Task: estimate the transition-state theory on r²SCAN+rVV10 result for the reaction MoO2Cl2 → MoO2Cl* + Cl* at a full inhibitor layer of aniline (bound by aniline → C6H6N* + H*; 4.5 per nm²) on clean (001) surface of C54-TiSi2 (A = 1.57 nm², P = 10 Pa) (remark: not checked against measurements; from a constrained structure, not a true saddle; other bonds change too; the product can fall back, so it assumes a further step that takes 1 s; the slab has a lower form; the top may be a constrained point on the way into the layer; with estimated vibrations).
Answer: base-10 logarithm of the per-site net rate in s⁻¹ at 250 °C, assuming no competing reactions -5.2, base-10 logarithm of the per-site net rate in s⁻¹ at 400 °C, assuming no competing reactions -7.0 and base-10 logarithm of the per-site net rate in s⁻¹ at 550 °C, assuming no competing reactions -8.3

Q: What does r²SCAN on r²SCAN+rVV10 geometries give for O in place of N at the 180° domain wall on (21-30) in wurtzite AlN (an IDB* with a kink every 2½ cells, whose step moves those kinks, charge +1, one defect per 123 Å² of wall) (remark: not checked against measurements; uncorrected for its images' field, which can attract the wall)?
A: The defect–domain-wall binding energy (positive = attractive) is 0.142 eV and the defect energy offset between the two domains, magnitude is 0.000 eV.

Task: estimate the r²SCAN-D4//ωB97X-D3(BJ) result for the gas-phase dissociative electron attachment e⁻ + Bi(NMe2)2 → Bi(NMe2) + NMe2⁻ (remark: not checked against measurements; a ground state's spin is unsure).
Answer: thermochemical reaction threshold ΔE(0 K) 0.88 eV

Task: estimate the r²SCAN+rVV10 on rescaled rev-vdW-DF2 geometries result for stepped Rh(211) with one Rh atom at a depth of 4.5 Å replaced by S (remark: the same calculation in rev-vdW-DF2 missed its lab check on pure metals; the slab may have a lower magnetic state; run without spin, though it may be magnetic).
Answer: ΔE for host + H2S(g) → host with S replacing one Rh + H2(g) + Rh(s) 1.25 eV

Q: What does binary-encounter-Bethe (BEB) theory on Hartree-Fock orbitals with an ωB97M-V threshold give for gaseous NiCpF (name: (cyclopentadienyl)fluoronickel) (remark: not checked against measurements; its ionization threshold is unsure; Hartree-Fock's electronic state may differ from DFT's)?
A: The total electron impact ionisation cross-section at 70 eV is 12.8 Å², the total electron impact ionisation cross-section at 100 eV is 13.0 Å², the total electron impact ionisation cross-section at 200 eV is 11.1 Å², the total electron impact ionisation cross-section at 500 eV is 7.06 Å² and the total electron impact ionisation cross-section at 1000 eV is 4.44 Å².

Q: What does PBEsol on HSE06 geometries give for a pair made of antisite carbon on the silicon sublattice and the silicon vacancy in 4H-CSi (4H polytype, charge -2, spin 1, on the hexagonal site of Si and the quasi-cubic site of Si, about C1 symmetry, nucleus: Si with 4 C at 1.82 to 1.91 Å, 3.78 Å from the atom with the most spin) (remark: the isotropic part lacks core polarization)?
A: The A_iso(²⁹Si) is 10.3 MHz and the axial spin-dipolar term b of the ²⁹Si A-tensor (A∥ = a_iso + 2b) is 0.19 MHz.

Q: What does ωB97M-V//ωB97X-D3(BJ) give for the gas-phase dissociative ionization e⁻ + AlH2(iBu) → AlH(iBu) + H⁺ + 2 e⁻ (remark: not checked against measurements)?
A: The thermochemical reaction threshold ΔE(0 K) is 17.11 eV.

Q: What does r²SCAN-D4//rev-vdW-DF2 give for solid Cu(C7H10)(tfac) (C7H10 has SMILES C=C(C)C#CCC) (molecular crystal, sp. gr. P-1, Z(primitive) = 2) (remark: the same calculation in rev-vdW-DF2 missed its lab check on differences between like compounds)?
A: The static-lattice sublimation energy is 117.0 kJ mol⁻¹, the heat of sublimation at 298 K is 112.3 kJ mol⁻¹ and the D4 London dispersion contribution to the sublimation energy (no vibrations) is 65.3 kJ mol⁻¹.

Task: estimate the r²SCAN+rVV10 result for Se-substitutional Pd in freestanding ML 2H-WSe2 (remark: such values missed their lab check).
Answer: acceptor ionization energy (-1/0) 1.79 eV, (-1/0) acceptor level below the conduction band -0.09 eV and absolute (0/-1) transition level (vacuum level = 0) -3.56 eV

Task: estimate the r²SCAN+rVV10 result for isolated Nb atom on defective free-standing ML 1T-PtSe2 (one V_Se, upper Se sublayer) (activated state for permeation through the membrane).
Answer: h above the central plane of the sheet -2.11 Å, Nb Bader charge 1.23 e, local magnetic moment on the Nb atom from Hirshfeld partitioning 1.65 Bohr magnetons, spin moment of the whole cell (N↑ − N↓) 5 Bohr magnetons, shortest Nb–Se interatomic distance 2.39 Å and shortest Nb–Pt interatomic distance 2.90 Å

Task: estimate the rev-vdW-DF2 result for the CH2C(O)O + O → CHC(O)O + OH reaction with all species adsorbed on Ir(211) (remark: this method missed its lab check).
Answer: activation barrier from reactants adsorbed at infinite separation 1.73 eV

Q: What does RPBE give for Cu at the Mo(110)/Ru(0001) coincidence interface (1.05 nm² of interface per solute atom, supercell with 15:16 surface cells, rotation angle 24.7°, in-plane strains in Ru of 3% and 0.9%) (remark: the same calculation in r2SCAN missed its lab check; an idealized interface, with no sites tried inside the Ru)?
A: The free-surface minus interface segregation energy per solute atom (Rice-Wang, negative = embrittling), with the solute on the Mo fracture surface is -0.27 eV.

Task: estimate the r2SCAN meta-GGA result for an interstitial nitrogen atom in cubic O3Y2 in Ia-3 (remark: the spin is unsure; a lower state may be missing).
Answer: number of unpaired electrons in the +3 charge state 0.0, number of unpaired electrons in the +2 charge state 1, number of unpaired electrons in the 0 charge state 1, number of unpaired electrons in the -1 charge state 0.0, local magnetic moment on the N atom in charge state +2, within its PAW sphere 0.46 Bohr magnetons and local magnetic moment on the N atom in charge state 0, within its PAW sphere 0.41 Bohr magnetons

Task: estimate the DD-PBE0 on HSE06 geometries result for a pair made of the silicon vacancy and an interstitial hydrogen atom in sinoite (N2OSi2) (charge -2, spin 1/2, about C1 symmetry, nucleus: H with 1 O at 1.01 Å, part of the defect, 2.55 Å from the atom with the most spin).
Answer: isotropic component of the ¹H hyperfine tensor 0.12 MHz, ¹H anisotropic hyperfine constant b (A∥ = a + 2b) 3.93 MHz and local spin population from Voronoi analysis 0.001 electrons

Q: What does RPBE ΔSCF on r²SCAN+rVV10 geometries give for a C atom (in CO; bonded to O, and to Ru of the surface) of reacted COS (split into CO (on Ru) and S (on Al and Ru)) on clean RuAl(110) (at a coverage of 1.00/nm²) (remark: its lab check passed, but had no case like this; other products may be lower)?
A: The BE(C 1s) relative to the Fermi edge with single-line experimental calibration is 285.52 eV.

Task: estimate the r²SCAN ΔSCF on r²SCAN+rVV10 geometries result for a C atom (bonded to O and Co, and to Ni of the surface) of intact adsorbed Co(CO)3(NO) on clean NiAl(110) (at a coverage of 1.08/nm²) (remark: its lab check passed, but had no case like this).
Answer: BE(C 1s) relative to the Fermi edge with single-line experimental calibration 285.75 eV

Q: What does PBE0-D3(BJ)/SMD//B3LYP-D4 with 12 explicit outer waters give for the aqueous equilibrium [Al(C2HO4)(H2O)4]²⁺ ⇌ [Al(C2O4)(H2O)4]⁺ + H⁺ (ligand, in any protonation state: oxalate) (remark: the same calculation in ωB97M-V/SMD missed its lab check; the method's mean absolute error on like measurements is 2.2 log units)?
A: The acid dissociation constant (pKa) at 25 °C is -7.0.

Task: estimate the HSE06 ΔSCF result for an O atom (bonded to 3 Al at 1.82 to 1.89 Å; 1.9 Å into the amorphous Al2O3 from the interface) in a stack of amorphous Al2O3 on ZnO(11-20) (remark: atoms' shifts narrowly missed their lab check; one small model of the interface; includes this model's interface dipole).
Answer: ΔBE(O 1s) vs. the ZnO interior mean 0.48 eV

Task: estimate the RPBE//r²SCAN+rVV10 result for the etch step (*O)3SiH + HF(g) → (*O)2SiHF + *OH (HF breaking the Si-O back bond) on α-cristobalite SiO2(101) with 4.9 Si-H per nm² (periodic slab with a lateral area of 1.63 nm²) (remark: r2SCAN+rVV10 missed its lab check on barriers).
Answer: activation energy from the adsorbed state 1.17 eV, ΔE‡ measured from the separated reactants 1.12 eV and reverse barrier 0.61 eV

Task: estimate the r2SCAN meta-GGA result for an O atom (bonded to 2 In and 1 Ga; 3.14 Å from the defect) at an O vacancy holding one H (charge -1; as H on metal; the missing O was bonded to 1 In, 1 Ga and 2 Zn; nearest metals Zn at 1.6 Å, In at 2.0 Å, In at 2.2 Å, Zn at 2.3 Å and Ga at 3.0 Å) in amorphous In-Ga-Zn-O (In:Ga:Zn = 4:2:3) (remark: such values missed their lab check; a learned potential made the glass; it may ionize in a larger cell; metals trap two of the electrons, and in HSE06 such forms are almost never as stable as charge +1).
Answer: ¹⁷O QCC (C_Q) 5.82 MHz and quadrupolar asymmetry parameter η_Q 0.37

Task: estimate the r2SCAN meta-GGA result for an interstitial hydrogen atom in beta-N4Si3 (total spin moment of 1 μB in the 0 charge state and 0 μB in the -1 charge state, with a metastable structure in the -1 charge state) (remark: one charge is never the lowest (negative U); such energies were too low in their lab check).
Answer: vertical luminescence energy for conduction-band electron capture, initial defect charge 0 1.19 eV, vertical optical ionization energy, electron to the conduction band, initial charge state -1 4.66 eV, vertical emission energy for radiative capture of a hole by the defect in charge state -1 0.33 eV and optical ionization energy (vertical) for hole detrapping from charge 0 3.80 eV

Q: What does HSE06 hybrid DFT give for hydrogen at an interstitial site near the junction of orthorhombic-phase HfO2(100) and amorphous SiO2 (0.8 Å into the amorphous SiO2 from interface 2, bonded to 1 O at charge +1, bonded to 2 Hf at charge -1, Fermi level at the VBM of orthorhombic HfO2, against H2 molecules) (remark: one site in one model; its depth differs with its charge; not checked against measurements)?
A: The formation energy, charge state -1 is 5.46 eV.

Task: estimate the r²SCAN+rVV10//rev-vdW-DF2 result for Al(CH2CHCH2)I2* → AlI2* + CH2CHCH2* on Al/Ir-terminated IrAl(110) (remark: the same calculation in rev-vdW-DF2 missed its lab check).
Answer: E_TS − E_IS, with the adsorbed reactant as initial state 1.14 eV and transition-state energy relative to the gas-phase reactant -3.04 eV

Q: What does rev-vdW-DF2 give for an ordered monolayer of the alkene C12H7F17 (Si-H* + R-CH=CH2 → Si-CH2CH2R*, R = 1H,1H,2H,2H-perfluorodecyl) on (111)-oriented silicon passivated with one hydrogen atom on each topmost atom (areal density 3.13 nm⁻², 2-molecule supercell) (remark: this kind of calculation missed its lab check)?
A: The z_max(molecules) − z_max(uncoated surface), excluding H atoms is 14.0 Å.